Computed values

According to PBEsol, a trigonal LaCoPoO6(11-20) slab (P312) (slab thickness = 5.2 Å) has an ionization energy of 5.82 eV.
According to HSEsol, the (110) face of orthorhombic indium gallium arsenide (In2GaAs3) (C2221) (slab thickness = 5.7 Å) has an ionization energy of 4.76 eV.
At the PBEsol level, the (110) surface of Pb5STe4 (C2/m) (8.5 Å film) shows an ionization energy of 4.64 eV.
According to HISS+SOC, the (11-20) surface of LiLuSTe (P3m1) (6.1 Å film) has an ionization energy of 5.59 eV.
At the HSE06 level, the (101) face of tetragonal silver tantalum oxide (AgTaO3) (P4/mbm) (slab thickness = 8.0 Å) shows an ionization energy of 7.25 eV.
At the r²SCAN level, a trigonal CoSb2O6(10-11) slab (P-31m) (slab thickness = 9.4 Å) (remark: not the ground state) shows an ionization energy of 6.47 eV.
According to rVV10, a 2D sheet of rhombohedral Sn2HfSiO6 (R3) (N = 4 layers) (remark: doubtful) has an ionization energy of 4.61 eV.
At the HISS level, a 2D sheet of orthorhombic sodium tin bromide (NaSnBr3) (Cmc21) (1-layer) shows an ionization energy of 7.06 eV.
According to PBEsol, the (11-20) surface of Pb3Sn2S2Se3 (R3m) (8.4 Å film) (remark: doubtful: the cells may differ in a second way, such as a distortion that only some of them made, so their differences needn't come from the stated change) has an ionization energy of 4.47 eV.
According to HSE06, the (010) face of orthorhombic barium nickel fluoride (BaNiF4) (Cmc21) (slab thickness = 21.6 Å) has an ionization energy of 8.16 eV.
According to r²SCAN, the (11-20) surface of RbLi2YCl6 (R-3) (13.0 Å film) has an ionization energy of 7.55 eV.
According to r²SCAN, a sheet of HgTeSe2 has an ionization energy of 5.68 eV.
At the BLYP+D3(BJ) level, the (100) face of tetragonal rubidium sodium oxide (RbNaO) (P4/nmm) (slab thickness = 6.1 Å) shows an ionization energy of 1.85 eV.
At the LDA level, the (11-20) face of trigonal lithium titanium nitride (Li2TiN2) (P-3m1) (slab thickness = 9.1 Å) shows an ionization energy of 3.99 eV.
According to r2SCAN+D3(BJ), the (100) face of tetragonal ruthenium niobium oxide (RuNbO4) (P-421m) (slab thickness = 9.6 Å) has an ionization energy of 6.32 eV.
According to N12-SX, the (11-20) face of rhombohedral rubidium niobium chloride (RbNbCl6) (R-3) (slab thickness = 9.4 Å) has an ionization energy of 8.36 eV.
At the PBEsol level, the (110) face of monoclinic calcium nickel oxide (Ca2Ni3O8) (C2/m) (slab thickness = 10.0 Å) shows an ionization energy of 5.16 eV.
At the HSE06 level, a 2D sheet of Ga6Se5S (remark: doubtful) shows an ionization energy of 6.32 eV.
According to r²SCAN, the (001) surface of RbSrCl3 (Pnma) (11.4 Å film) has an ionization energy of 7.06 eV.
According to optPBE-vdW, a 2D sheet of ilmenite SnTiO3 (N = 2 layers) has an ionization energy of 5.06 eV.
According to HSE12s, the (11-20) surface of Ga4AlN2P3 (R3m) (7.2 Å film) (remark: doubtful: this k-mesh is coarse for a metal) has an ionization energy of 5.91 eV.
According to r²SCAN, an alpha-HGaO2(010) slab (Pnma) (slab thickness = 5.9 Å) has an ionization energy of 7.63 eV.
At the PBEsol level, a rhombohedral ordered Mg0.25Hg0.25Zn0.5S(11-20) slab (R3m) (slab thickness = 5.9 Å) shows an ionization energy of 5.96 eV.
According to HSE12, a ullmannite-type IrBiTe(001) slab (slab thickness = 9.8 Å) has an ionization energy of 4.97 eV.
At the HSE06 level, an orthorhombic ordered Hg0.2Zn0.8S0.8Se0.2(100) slab (Imm2) (slab thickness = 7.8 Å) shows an ionization energy of 6.27 eV.
According to r2SCAN+D3(BJ), a sheet of Hf3Zr2SSe9 (Cm) (2 layers) has an ionization energy of 5.94 eV.
At the LAK level, the (100) surface of Ge2STe (P21/m) (11.5 Å film) shows an ionization energy of 4.54 eV.
According to HISS, the (100) surface of ZrTi2GeO8 (Cmm2) (9.7 Å film) has an ionization energy of 9.22 eV.
According to mBEEF, the (11-20) face of rhombohedral cesium actinium sulfide (CsAcS2) (R3m) (slab thickness = 8.8 Å) has an ionization energy of 4.37 eV.
According to HISS+SOC, the (010) face of orthorhombic strontium magnesium oxide (SrMg2O3) (Immm) (slab thickness = 4.1 Å) has an ionization energy of 6.39 eV.
According to HSE06, an orthorhombic Sn2OFBr(110) slab (Cmme) (slab thickness = 10.3 Å) has an ionization energy of 5.78 eV.
At the PBEsol level, a trigonal CoAs2O6(10-11) slab (P-31m) (slab thickness = 12.1 Å) (remark: not the ground state) shows an ionization energy of 6.05 eV.